DFT results

crystal; space group; case; method; remark; result
Ag at the Σ5 (310)[001] symmetric tilt grain boundary in bcc W; -; substituted for W, areal solute concentration 3.15 atoms/nm²; r2SCAN + Landauer transport; "this method missed its lab check on pure metals' clean boundaries; may not be converged"; "specific resistance added to the clean boundary's 0.48 fΩ m²; specific resistance 1.61 fΩ m²; mean electron reflection probability 58.4 %; Landauer conductance per area 0.3623 ×10¹⁵ S/m²"
2H-MoSe2 (P63/mmc) with 6.25% of the Se atoms replaced by I (2.0×10²¹ cm⁻³); -; layered crystal in bulk form, neutral dopant superlattice, r2SCAN+rVV10 cell parameters of the undoped host, SOC excluded; r2SCAN on r2SCAN+rVV10 geometries; the same calculation in HSE06 missed its lab check; theoretical change in the band gap (undoped host with as many electrons in jellium) -0.010 eV
hydroxylated hexagonal La2O3(0001) (10.0 OH/nm²); -; "surface O atom (bonded to H and 2 La; donating an H bond to S; 0.1 Å below the adsorbate-free surface's top heavy atom; one of 2 alike) beside reacted H2S (split into SH (on La) and H (on O)), surface coverage 0.83 nm⁻²"; r2SCAN ΔSCF on r2SCAN+rVV10 geometries; "its lab check passed, but had no case like this; one of several forms of this termination; the surface is metastable, as it has a lower form; other products may be lower; a little less sure, as it converged slowly"; core-level O 1s binding energy (from the vacuum level of the adsorbate-free surface, calibrated to one measured line) 533.59 eV
trigonal C1 W2; P-31m; N diffusing interstitially, stable configuration: substitutional N on the C sublattice plus the ejected C atom; PBEsol on rescaled r2SCAN geometries; "not checked against measurements; the lowest interstitial has a host atom off its site, which may take a high barrier to reach; in the undisturbed crystal it would dissolve less, bind to vacancies more strongly and perhaps move faster; reaching this path from the most stable site may cost more"; "migration barrier for diffusion in three dimensions (without zero-point energy) 2.20 eV; migration barrier for diffusion in three dimensions (with zero-point energy from r2SCAN) 2.18 eV"
gas-phase dissociative ionization e⁻ + La(NH2)(NEtMe)2 → La(NEtMe)2 + NH2⁺ + 2 e⁻; -; -; PBE0-D3(BJ)//ωB97X-D3(BJ); not checked against measurements; thermochemical threshold energy at 0 K 14.98 eV
CH3CH2I* → C2H5* + I* on Ru(0001) precovered with 2.9 CH2CHCH2/nm²; -; 1.02 nm² surface supercell; harmonic transition-state theory on rev-vdW-DF2; "this method missed its lab check on clean surfaces' barriers; the program warned about an electronic state"; "log10 of the forward rate constant in s⁻¹ (200 °C) 11.1; log10 of the forward rate constant in s⁻¹ (300 °C) 11.5; log10 of the forward rate constant in s⁻¹ (400 °C) 11.7; log10 of the backward rate constant in s⁻¹ (300 °C, per site at unit coverages) -2.1"
product complex of the gas-phase protolysis Rh(EtCp)(chd) + HI → Rh(chd)I + EtCpH; -; "singlet; EtCpH: 1-ethylcyclopentadiene, chd: 1,3-cyclohexadiene"; PW6B95-D3(BJ)//ωB97X-D3(BJ); not checked against measurements; enthalpy at 298 K relative to the separated reactants -49.6 kJ/mol
HCHO* → HCO* + H* on Ir(111) precovered with 7.8 CO/nm²; -; 1.03 nm² surface supercell; harmonic transition-state theory on RPBE//rev-vdW-DF2; "the layer rearranges into a higher form than its reference, and a lower one may exist; any barrier to entering the layer is left out; the saddle is mainly another motion than the bond's breaking"; log10 of the reaction probability per collision from the gas (300 °C, if the layer doesn't block it) -10.5
regular Al atom (as a self-trapping site) near the interface of amorphous Al2O3 on amorphous InGaZn4O7; -; within a-Al2O3, 3.7 Å beyond interface 2, first shell of 4 O; r2SCAN meta-GGA; "one site in one model; shallow levels aren't counted"; stable charge across the gap of amorphous InGaZn4O7 0.00 e
amorphous InGaO_x (In/Ga = 2/1); -; "O atom (bonded to 2 In and 1 Ga; 1.64 Å from the defect) at interstitial H (charge +1; as a hydroxyl; nearest metals Ga at 2.3 Å, In at 2.4 Å, Ga at 2.6 Å, In at 3.0 Å and In at 3.4 Å)"; r2SCAN meta-GGA; "such values missed their lab check; a learned potential made the glass; the sign means little, as η is near 1"; "quadrupole coupling C_Q of ¹⁷O 2.40 MHz; field-gradient asymmetry η 0.98"
Sc2Al; P63/mmc; randomly placed Sc atoms on Al sites, 5.9 per 100 lattice sites, or 18% of the Al sites; DFT (PBEsol); -; "density 3.14 g/cm³; volume change from the perfect crystal with as many sites (uncertain by 0.5 points or more) 2.4 %"
glassy Al3O3N; -; reaction Al-O + H2 → Al-H + H-O of one molecule with one Al-O bond, one typical site, r(Al–O) = 1.79 Å, CN of attacked Al = 2 O + 2 N, CN of leaving O = 3 Al, θ(Al–O–Al) = 119°, 139° from the reacting bond; PBE0-D3(BJ) on r2SCAN+rVV10 geometries; "the same calculation in r2SCAN+rVV10 missed its lab check on reaction energies; a learned potential made the glass; other bonds change too; the search is unsure in glasses with a metal; the attacked bond doesn't fully break"; reaction energy (from the free gas and the empty glass, negative if favourable) 2.01 eV
NbB2; P6/mmm; Na on Nb's site; optB86b-vdW on r2SCAN geometries; not checked against measurements; solution energy (against bulk Na and bulk Nb) 1.79 eV
glassy Nb2O5; -; reaction Nb-O + H2S → Nb-SH + H-O of one molecule with one Nb-O bond, one bond chosen for product stability, 1.83 Å long, coordination 5 O at the attacked Nb and 2 Nb at the leaving O, angle at that O 109°; r2SCAN+rVV10; "this method missed its lab check on reaction energies; a learned potential made the glass; other bonds change too; the search is unsure in glasses with a metal; the attacked bond doesn't fully break"; "free energy of reaction (each gas at 1 bar, 25 °C) -0.06 eV; free energy of reaction (each gas at 1 bar, 400 °C) 0.57 eV; free energy of reaction (each gas at 1 bar, 900 °C) 1.36 eV"
β-Si3N4(0001) passivated by 6.0 NH2 and 6.0 NH per nm²; -; etch step (*N)2(*NH)SiF + HF(g) + NH3(g) → (*N)(*NH)SiF2 + *NH + NH3(g) (HF breaking the Si-N back bond (to *N), with NH3 as the proton's relay), surface unit cell of 1.50 nm²; HSE06-D3(BJ)//r2SCAN+rVV10; "r2SCAN+rVV10 missed its lab check on barriers; a better way to the gas may need less; a higher saddle may lie on the way; the saddle covers only a later part of the step"; overall barrier (largest rise from any state to a later one, desorption included) 1.32 eV
the gas-phase abstraction IrCl(CO)3 + CH3 → Ir(CO)3 + CH3Cl; -; -; PW6B95-D3(BJ)//ωB97X-D3(BJ); "the same calculation in ωB97M-V missed its lab check on activation energies; strong spin-orbit coupling is left out"; activation enthalpy at 298 K (from separated reactants, doublet path) 60.2 kJ/mol
amorphous MgSiO3; -; reaction Si-O + HCl → Si-Cl + H-O of one molecule with one Si-O bond, at one 1.63 Å bond picked for a low transition state, with the attacked Si bonded to 4 O, and the leaving O to 1 Si and 2 Mg at angles of 113° and 127° to the bond; PBE0-D3(BJ) on r2SCAN+rVV10 geometries; "the same calculation in r2SCAN+rVV10 missed its lab check on reaction energies; a learned potential made the glass; other bonds change too; the search is unsure in glasses with a metal; the molecule falls apart with no barrier; the attacked bond doesn't fully break"; reaction energy (from the free gas and the empty glass, negative if favourable) 0.12 eV
HfZrO4; Pc; Sc on Hf's site next to Y on Hf's site, polar orthorhombic phase, Hf and Zr in alternate (001) planes, charge 0, atom: Y with 7 O at 2.16 to 2.35 Å, part of the defect; HSE06 ΔSCF on r2SCAN geometries; such values missed their lab check, which had only other elements; core-level Y 3d binding-energy shift (relative to Y on Hf's site at charge -1) -0.05 eV
α-cristobalite SiO2(101) with 4.9 single silanols per nm²; -; "Cl atom (in C6H18Cl2GeSbSi2; bonded to Ge; accepting an H bond from O; one of 2 alike) of the adsorbed product of the step O-GeCl3* + Sb(SiMe3)3 → O-GeCl2(Sb(SiMe3)2)* + SiMe3Cl (earlier: GeCl4 binds at O-H and loses Cl as HCl), coverage 0.61 per nm²"; r2SCAN+rVV10; the product may have lower forms; "bond length Cl-Ge 2.18 Å; hydrogen-bond length from H to its acceptor (accepted from O) 2.56 Å; height above the adsorbate-free surface's top heavy atom 2.3 Å"
borophosphosilicate glass with a 3:2:14 molar ratio of boron to phosphorus to silicon (model composition Si28B6P4O75); -; reaction B-O + CH3OH → B-OCH3 + H-O of one molecule with one B-O bond, at a representative 1.36 Å B–O bond, attacked B coordinated by 3 O, leaving O by 1 B and 1 Si, B–O–Si angle 124°; rev-vdW-DF2 on r2SCAN+rVV10 geometries; "not checked against measurements; the glass is a bond-switching model"; energy of the molecule beside the bond before it reacts (relative to the free gas and the empty glass) -0.59 eV
nitrogen substituting for oxygen near the interface of amorphous SiO2 on amorphous InGaZnO4, model 2; -; 1.5 Å into the a-InGaZnO4 from interface 1; HSE06 hybrid DFT; "one site in one model; shallow levels aren't counted; includes a wider rearrangement of the stack; a more oxidized form may be more stable"; stable charge with the Fermi level at the VBM of amorphous InGaZnO4 5 e
In–O bond cleavage in In(OH)F(H2O)-OIn(OH)2(H2O) (a cluster model of In2O3) by H2O2 in aqueous solution with the reagent's O–O bond left intact; -; 3 additional explicit water molecules, 1 M etchant, pathway in which the metal first binds the incoming group; ωB97M-V/SMD//B3LYP-D4; "this method missed its lab check; the change with temperature is unreliable; the metal has fewer neighbors than in many solids, so may react far more easily than its film; the metal may hold too few waters; ωB97M-V's barriers on metals are below measured ones; forms with a further bridge, which can be much lower, were left out"; "Gibbs energy barrier at 80 °C (largest rise from the reactants or any minimum reached first, even off the path) 49.9 kJ/mol; log10 of the Eyring rate per bond in s⁻¹ (80 °C, 1 mol/L of etchant) 5.5"
Cl adsorbed on clean Si(111)-2×2 (adatom and rest-atom structure), 11.7 atoms/nm²; -; surface unit cell of 1.53 nm²; r2SCAN+rVV10; "a rebuilt layer, which a real surface needn't reach; this method missed its lab check on level shifts"; shift of the vacuum level from the unmodified surface (against the potential deep in the slab) 1.06 eV
cubic Al1 Ni1; Pm-3m; F atom adsorption on the (110) surface, (5 4 -1) vicinal slab, no reconstruction, steps ∥ [1-11], terraces 10.5 Å across, 1 F/9.9 Å of step, mid-terrace adsorption with 1-fold bonding to terrace Al; RPBE on rescaled PBEsol geometries; not checked against measurements; energy relative to its best terrace site 0.00 eV
tetragonal Hf1 O4 Si1; I41/amd; vanadium-on-Hf substitution, N↑ − N↓ equivalent to 2 μB at q = -1 and 3 μB at q = -2; HISS; this method missed its lab check; "transition level above valence band (-1/-2) 5.63 eV; transition level below conduction band (-1/-2) 2.58 eV"
single F atom inserted into amorphous Al60Ti40; -; in one cell, at the highest saddle of the easiest endless path, with nearby atoms Al 1.84, Ti 2.12, Al 2.20 Å away, without zero-point energy; RPBE on rescaled r2SCAN geometries; "not checked against measurements; for H in metallic glasses such barriers are mostly above the measured ones; a learned potential made the glass"; "activation energy of permeation (per atom, from F2 gas) -1.88 eV; activation energy of diffusion 1.16 eV"
monoclinic ZrO2; P21/c; Mg–F complex (Mg_Zr–F_O), charge 0, spin 1/2, on the O site with 3 Zr at a mean 2.09 Å, about C1 symmetry, nucleus: Zr with 7 O at 2.03 to 2.26 Å, 2.2 Å from the atom with the most spin; DD-PBE0 on HSE06 geometries; "this charge is never the stable one; the isotropic part lacks core polarization"; axial ⁹¹Zr hyperfine coupling b (A∥ = a + 2b) 0.58 MHz
lead- and tantalum-doped TiO2 anatase (1 Pb and 2 Ta in place of titanium in 16 formula units); -; most stable of the configurations tested, unstressed P1 structure, axes as in ideal anatase with a ≤ b, single-domain constant-strain values at 0 K; DFT-LDA; "the same calculation in r2SCAN+rVV10 missed its lab check; the cell is polar, so this may be a frozen ferroelectric's response; the gap is narrow, which makes responses unsure"; "permittivity between fields of ±1 MV/cm (along b) 45.3; polarization induced by 1 MV/cm (along b, in the stiffer sense) 3.83 μC/cm²; energy density stored at 1 MV/cm (along b, in the stiffer sense) 1.90 J/cm³; polarization induced by 1 MV/cm (along b, in the softer sense) 4.02 μC/cm²; energy density stored at 1 MV/cm (along b, in the softer sense) 2.03 J/cm³"
intermediate in the aqueous oxidation of the Ga-As bond of Ga(OH)2(H2O)-AsH2 (a cluster model of GaAs) by H2O2 with H3O⁺; -; "3 further explicit waters, etchant at 1 mol/L, its parts already together, multistep oxidation; at this point: with the bond whole and a new group other than water on the metal"; B3LYP-D4/C-PCM; -; Ga-As distance (bond to the leaving group) 2.411 Å
reaction Ru(tmm)(CO)3* → Ru(tmm)(CO)2* + CO* on Al-terminated RuAl(100) precovered with 6.2 CH3 per nm²; -; 1.61 nm² cell, tmm: trimethylenemethane; harmonic transition-state theory on optB88-vdW//rev-vdW-DF2; "the same calculation in rev-vdW-DF2 missed its lab check on clean surfaces' barriers; DFT didn't follow the whole path; may be too fast, as any rise to the separated fragments isn't counted"; "log10 of the forward rate constant in s⁻¹ (200 °C) -5.5; log10 of the forward rate constant in s⁻¹ (300 °C) -2.8; log10 of the forward rate constant in s⁻¹ (400 °C) -0.8; log10 of the reaction probability per collision from the gas (300 °C, if the layer doesn't block it) -13.7"
aqueous-phase attack of the HF2⁻ ion that cleaves the Si–N bond of SiF3-NHSiH3 (a cluster representing silicon nitride); -; associative attack at 1 molar etchant, with 4 more water molecules included explicitly; ωB97M-V/C-PCM//B3LYP-D4; "this method missed its lab check; ωB97M-V's Si-N barriers are far below those from measured etch rates"; "Gibbs energy barrier at 25 °C (largest rise from the reactants or any minimum reached first) 28.0 kJ/mol; log10 of the Eyring rate per bond in s⁻¹ (25 °C, 1 mol/L of etchant) 7.9"
clean Pd(111); -; "Cl atom (bonded to Hf, and to Pd of the surface; one of 3 alike) of intact adsorbed HfCl4, surface coverage 0.95 nm⁻²"; RPBE ΔSCF on r2SCAN+rVV10 geometries; not checked against measurements; core-level Cl 2p3/2 binding-energy shift (relative to Cl bonded to Hf in gaseous HfCl4, after adding the adsorbate-free surface's work function) -2.65 eV